First-principles data

HSE06 predicts that In on Se's site in free-standing monolayer 2H-WSe2 (remark: such sites, shapes and spins missed their lab check) has a net spin moment (charge +1) of 0.0 μB, a distance from the In atom to its nearest neighbour, W (charge +1) of 3.57 Å, a Bader charge of the In atom (charge +1) of 0.60 e, a net spin moment (charge 0) of 1 μB, a distance from the In atom to its nearest neighbour, W (charge 0) of 3.36 Å and a Bader charge of the In atom (charge 0) of 0.50 e.
HSE06 on r2SCAN+rVV10 geometries gives W-doped polar orthorhombic (Pca2_1) Hf$_{0.5}$Zr$_{0.5}$O$_{2}$ with W on 12.5% of the cation sites and compensating vacancies on 6.25% of the cation sites (zero external stress, one special quasi-random Zr$_{14}$Hf$_{12}$W$_{4}$O$_{64}$ cell, domain-wall-free switching with interchange of the spacer and polar layers) (remark: the polar phase is strongly distorted) a calculated band gap (at the transition state) of 4.0 eV.
PBEsol on rescaled r2SCAN geometries gives Br trapped at a vacancy in Mo [Im-3m] (vacancies in equilibrium, under 1 bar of Br2, if no compound forms) (remark: not checked against measurements) a log10 of the solubility in Br atoms per host atom (100 °C) of -40.3, a log10 of the solubility in Br atoms per host atom (400 °C) of -24.0 and a log10 of the solubility in Br atoms per host atom (800 °C) of -16.4.
ωB97M-V//ωB97X-D3(BJ) predicts that the gas-phase reaction VO(OH)$_{2}$⁻ → V(OH)$_{2}$⁻ + O (remark: not checked against measurements; unsure, as CCSD(T) disagrees; a ground state's spin is unsure; spin-contaminated) has a dissociation energy at 0 K of 6.82 eV.
r2SCAN predicts that an O atom (bonded to 2 In and 1 Ga; 3.38 Å from the defect) at an O vacancy holding one H (charge -1; as H on metal; the missing O was bonded to 1 In, 1 Ga and 1 Zn; nearest metals In at 1.5 Å, Ga at 1.6 Å, Ga at 2.6 Å, Ga at 3.5 Å and Ga at 3.6 Å) in am-InGaZnO$_{4}$ (remark: not checked against measurements; a learned potential made the glass; the structure isn't a minimum in HSE06; metals trap two of the electrons, and in HSE06 such forms are almost never as stable as charge +1; without the cell's charged background, about 0.2 eV higher per unit of positive charge; with the core hole its sign may differ) has an initial-state O 1s binding-energy shift (relative to its element's mean in the defect-free film) of -0.63 eV and an initial-state O 1s binding-energy shift (relative to the same atom without the defect) of -0.36 eV.
B2GP-PLYP-D3(BJ)//ωB97X-D3(BJ) predicts that gas-phase dissociative attachment (e + C$_{2}$H$_{5}$I → H + CH$_{2}$ICH$_{2}$⁻, anion made up of weakly associated fragments) (parent molecule: iodoethane) (remark: not checked against measurements) has a thermochemical threshold energy at 0 K of 0.74 eV.
rev-vdW-DF2//r2SCAN+rVV10 predicts that the etch step (*O)3SiF + HF(g) + iPrOH(g) → (*O)2SiF2 + *OH + CH3(CH(CH3)(OH))(g) (HF breaking the Si-O back bond, with iPrOH as the proton's relay) on α-cristobalite SiO$_{2}$(101) surface with 4.9 single silanols/nm² (supercell cross-section 1.63 nm²) (remark: r2SCAN+rVV10 missed its lab check on barriers; a higher saddle may lie on the way; a lower path may exist) has an activation barrier (from the adsorbed state) of 1.40 eV, a transition-state energy (relative to the separated reactants) of 0.02 eV and a reverse barrier (from the adsorbed products) of 0.57 eV.
r2SCAN predicts that LiTaO$_{3}$ (lithium tantalum oxide) [R3c] (LiNbO$_{3}$-type, uniaxial compression along [2$\bar{1}$$\bar{1}$0], other stress components relaxed) (remark: not checked against measurements) has an ideal compressive strength (first peak of the true stress) of 26.3 GPa, an engineering compressive strain at the peak stress of 15.4 % and a ratio of the ideal strength to the Young's modulus of 0.122.
HSE06 gives v$_\text{Ti}$ in tetragonal TiSrO$_{3}$ [I4/mcm] (charge -1, spin 1/2, about C1 symmetry, nucleus: Sr with 12 O at 2.50 to 2.94 Å, 2.5 Å from the atom with the most spin) (remark: this charge is never the stable one; the state is in doubt; some of the distortion may be the host's own) a net spin on the atom (in its Voronoi cell) of 0.000 electrons, a net s spin on the atom (in its PAW sphere) of -0.001 electrons and a net d spin on the atom (in its PAW sphere) of -0.001 electrons.
PBEsol + Boltzmann transport with a constant mean free path predicts that Ba5Al5Pb [P-6m2] (r2SCAN structure) (remark: the same calculation in r2SCAN missed its lab check) has an ordinary weak-field Hall coefficient at 295 K (negative if electron-like) (field along a) of 14.8 ×10⁻¹⁰ m³/C, an ordinary weak-field Hall coefficient at 295 K (negative if electron-like) (field along c) of 5.41 ×10⁻¹⁰ m³/C and an ordinary weak-field Hall coefficient at 295 K (negative if electron-like) (averaged over directions) of 11.7 ×10⁻¹⁰ m³/C.
rev-vdW-DF2//r2SCAN+rVV10 predicts that the reaction O-H* + HfCl4 → O-HfCl3* + HCl (first ligand exchange) on m-ZrO$_{2}$(001) surface hydroxylated with 7.5 bridge-bonded OH per nm² (periodic surface cell, 1.07 nm²) (remark: not checked against measurements) has an adsorption energy before reaction (negative if bound) of -2.29 eV, a reaction energy (from the separated reactants to the separated products) of -1.27 eV, a reaction energy (from the separated reactants to the separated products, at the best site found) of -1.76 eV, a reaction energy (from the separated reactants to the adsorbed products, before desorption) of -1.71 eV and a desorption energy of the gaseous product of 0.44 eV.
r2SCAN+rVV10 predicts that a surface Rh atom (bonded to 9 Rh, and to O of the adsorbate; level with the adsorbate-free surface's top heavy atom; one of 3 alike) beside intact adsorbed OH on clean Rh(111) (coverage 1.01 × 10¹⁴ cm⁻²) has a shortest bond length Rh-Rh of 2.61 Å, a longest bond length Rh-Rh of 2.76 Å and a bond length Rh-O (to the adsorbate) of 2.14 Å.
r2SCAN predicts that the NH-decorated oxygen vacancy close to the a-SiO$_{2}$/a-InGaZnO$_{4}$ interface in model 2 (2.3 Å into the a-InGaZnO$_{4}$ from interface 1) (remark: one site in one model; the glass itself may hold the carrier; the passivant doesn't stay bonded at the defect; includes a wider rearrangement of the stack; the same calculation in HSE06 missed its lab check) has a transition level above valence band of amorphous InGaZnO4 (+2/0) of 0.64 eV.
r2SCAN+rVV10//rev-vdW-DF2 gives the reaction CH$_{2}$CH(CH$_{2}$)O* + O* → CH$_{2}$CH(CH)O* + OH* on the Ir(211) surface (remark: the same calculation in rev-vdW-DF2 missed its lab check) an activation barrier from the separately adsorbed reactants of 1.73 eV.
HSE06 ΔSCF on r2SCAN+rVV10 geometries predicts that an O atom (bonded to C) of intact adsorbed CO on monoclinic HfO$_{2}$($\bar{1}$11) hydroxylated to 2.3 bridged and 2.3 terminal OH groups/nm² (coverage 0.76 × 10¹⁴ cm⁻²) (remark: its lab check passed, but had no case like this; less sure, as electrons probably drifted into a level that the hole pulls down) has a core-level O 1s binding energy (from the vacuum level of the adsorbate-free surface, calibrated to one measured line) of 540.78 eV and a core-level O 1s binding-energy shift (relative to the substrate's own line) of 5.59 eV.
ωB97M-V/C-PCM//B3LYP-D4 predicts that the H$_{3}$PO$_{4}$-aided reaction of Si(NH$_{2}$)$_{3}$-NHSi(NH$_{2}$)$_{3}$ (SiN cluster model) with liquid water to break the Si-N bond (1 M etchant, 3 more waters treated explicitly, associative channel) (remark: this method missed its lab check; probably overstates the barrier, as another protonated group would leave first; ωB97M-V's Si-N barriers are far below those from measured etch rates) has a Gibbs energy barrier at 25 °C (largest rise from the reactants or any minimum reached first, even off the path) of 35.6 kJ/mol and a log10 of the Eyring rate per bond in s⁻¹ (25 °C, 1 mol/L of etchant) of 6.6.
PBEsol on r2SCAN+rVV10 geometries predicts that perovskite SrTiO3 with 1 Sc for Ti and 1 F for O in 4 formula units (lowest arrangement found, stress-free, space group P1, pseudocubic axes a ≤ b ≤ c) (remark: this method missed its lab check) has an optical permittivity along a of 5.52, an optical permittivity along b of 5.05 and an optical permittivity along c of 5.45.
RPBE//r2SCAN+rVV10 predicts that the reaction InCl(g) → InCl* (adsorption of a growth species) on clean (110) AlAs (slab area 1.36 nm² per cell) (remark: not checked against measurements) has an adsorption energy (negative if bound) of -0.94 eV.
ωB97X-D3(BJ) predicts that gaseous OMCTS⁺ (doublet, cation of: octamethylcyclotetrasiloxane) has a shortest C-H bond length of 1.096 Å, a longest C-H bond length of 1.104 Å, a shortest Si-C bond length of 1.840 Å, a longest Si-C bond length of 2.179 Å, a shortest Si-O bond length of 1.583 Å and a longest Si-O bond length of 1.700 Å.
PBEsol on r2SCAN geometries predicts that the model's 26 Hf atoms bonded to seven O in the amorphous HfO2 in a stack of a-HfO$_{2}$ between two W(110) contacts (6.2 extra O/nm²) (remark: atoms' shifts narrowly missed their lab check; one small model of the interface; the stack has a lower, rebuilt form; the shift's zero is unsure by a few tenths of an eV; the frozen core made Hf's shifts 21% too large in test molecules) has a mean initial-state Hf 4f binding-energy shift (relative to the mean line 3 to 5.5 Å from the metal in the amorphous HfO2) of 0.06 eV, a lowest initial-state Hf 4f binding-energy shift (relative to the mean line 3 to 5.5 Å from the metal in the amorphous HfO2) of -0.24 eV and a highest initial-state Hf 4f binding-energy shift (relative to the mean line 3 to 5.5 Å from the metal in the amorphous HfO2) of 0.42 eV.
ωB97M-V//ωB97X-D3(BJ) gives gaseous IrMeCl3 (name: trichloro(methyl)iridium) (remark: a ground state's spin is unsure) a Ir 5d share of the extra electron's orbital in the relaxed anion of 70 %, a Cl 3p share of the extra electron's orbital in the relaxed anion of 28 % and a root-mean-square radius of the extra electron's orbital in the relaxed anion of 1.7 Å.
PBE0-D3(BJ) gives the gas-phase reaction SiH3F → SiH2F + H a Si-H distance to the leaving ligand in the reactant of 1.481 Å, a total Wiberg-Mayer bond order to the leaving ligand of 0.93, a relaxed force constant of the bond that breaks of 290 N/m, a Bader charge on the leaving ligand in the reactant of -0.67 e and an electronic dissociation energy to unrelaxed fragments of 392 kJ/mol.
r2SCAN with semicore states gives a Zn atom (bonded to 4 O at 1.94 to 1.99 Å) in amorphous indium gallium zinc oxide with an atomic ratio of In:Ga:Zn = 1:3:6 (quenched structure 1, no defects) (remark: such values missed their lab check; a learned potential made the glass; the sign means little, as η is near 1) a quadrupole coupling C_Q of ⁶⁷Zn of -15.3 MHz.
r2SCAN+rVV10 predicts that the reaction Zr* + 4 F* + CH4(g) → Zr vacancy + ZrF3(CH3)(g) + HF(g) at a top Zr atom (originally bonded to 6 F) on amorphous ZrF$_{4}$ (a-ZrF$_{4}$) (1.39 nm^2 surface supercell) (remark: this method missed its lab check on which materials etch; one site of one small amorphous model) has an overall reaction energy per atom removed of 5.36 eV.
harmonic transition-state theory on RPBE//rev-vdW-DF2 predicts that the reaction NH2* + O* → NH* + OH* on Al-terminated RuAl(100) (remark: a lower minimum lies just before the saddle) has a log10 of the forward rate constant in s⁻¹ (200 °C, per site at unit coverages) of 5.3, a log10 of the forward rate constant in s⁻¹ (300 °C, per site at unit coverages) of 6.7 and a log10 of the forward rate constant in s⁻¹ (400 °C, per site at unit coverages) of 7.7.
r2SCAN ΔSCF gives a Ti atom (bonded to 6 N at 2.09 to 2.15 Å; 4.2 Å into the electrode from the electrode's outer plane) in a stack of MIM structure with a monoclinic ZrO$_{2}$(010) dielectric and TiN(001) electrodes (remark: atoms' shifts narrowly missed their lab check; one small model of the interface; the stack has a lower, rebuilt form; the stack's own moments are left out) a core-level Ti 2p3/2 binding energy (from the Fermi level, calibrated to one measured line) of 455.12 eV and a core-level Ti 2p binding-energy shift (relative to the mean line inside the electrode) of 0.00 eV.
HSE06 (partly with r2SCAN force constants) + T-matrix and Boltzmann transport predicts that N on O's site in rutile SnO2 [P42/mnm] (neutral, 1 unpaired electron, averaged over directions) (remark: the same calculation in r2SCAN missed its lab check; leaves out scattering by the defect's spin or reorientation) has a threshold defect concentration (lowering the lattice thermal conductivity at 300 K by 10%) of 4e+20 cm⁻³.
HSE06 on r2SCAN geometries predicts that an O atom (bonded to 2 Ga and 1 Zn; 3.10 Å from the defect) at an O vacancy (charge +2; the missing O was bonded to 1 Ga and 2 Zn; nearest metals Ga at 2.3 Å, Zn at 2.9 Å, Ga at 2.9 Å, Zn at 2.9 Å and Ga at 3.3 Å) in amorphous gallium-zinc oxide (5:1 Ga:Zn) (remark: such values missed their lab check; a learned potential made the glass) has a quadrupole coupling C_Q of ¹⁷O of 6.87 MHz.
ωB97M-V/C-PCM//B3LYP-D4 predicts that rupture of the silicon–oxygen bond of the low-k organosilicate model compound Si(CH$_{3}$)$_{3}$-OH by HF in an aqueous medium (adduct-free direct pathway, 1 M etchant, 3 added explicit waters) (remark: this method missed its lab check) has a Gibbs energy barrier at 25 °C (largest rise from the reactants or any minimum reached first) of 119.3 kJ/mol and a log10 of the Eyring rate per bond in s⁻¹ (25 °C, 1 mol/L of etchant) of -8.1.
RPBE + transition-state theory with r2SCAN vibrations gives Rh$_{2}$Si (rhodium silicide) [Pnma] (Si-rich by 0.2 at.%) (remark: the same calculation in r2SCAN missed its lab check on diffusion in compounds; a lower path may exist) a Arrhenius activation energy at 300 °C of the net-transport (not tracer) diffusivity of whole formula units (along a) of 1.88 eV, a log10 of the net-transport (not tracer) diffusivity of whole formula units in cm²/s at 100 °C (along a) of -28.2, a log10 of the net-transport (not tracer) diffusivity of whole formula units in cm²/s at 300 °C (along a) of -19.3 and a log10 of the net-transport (not tracer) diffusivity of whole formula units in cm²/s at 400 °C (along a) of -16.8.
r2SCAN + Boltzmann transport with a constant mean free path predicts that LaNi$_{4}$B (lanthanum nickel boride) [P6/mmm] (r2SCAN-optimized geometry) (remark: not checked against measurements) has a transverse orbital magnetoresistance Δρ/ρ (averaged over three axes, with field times mean free path at 100 T nm) of 2.2 %, a transverse orbital magnetoresistance Δρ/ρ (averaged over three axes, with field times mean free path at 1000 T nm) of 52 %, a longitudinal orbital magnetoresistance Δρ/ρ (averaged over three axes, with field times mean free path at 100 T nm) of 1.3 % and a longitudinal orbital magnetoresistance Δρ/ρ (averaged over three axes, with field times mean free path at 1000 T nm) of 31 %.
r2SCAN+rVV10//rev-vdW-DF2 gives CCN on the Al-terminated (110) surface of Al$_{3}$Ta (remark: the same calculation in rev-vdW-DF2 missed its lab check) a formation energy (against CH4(g), NH3(g) and H2(g)) of 4.15 eV.